[PBEsol] In2PAs (P-4m2), +1.5% uniaxial strain along [001]: mean transverse normal strain = -0.488 %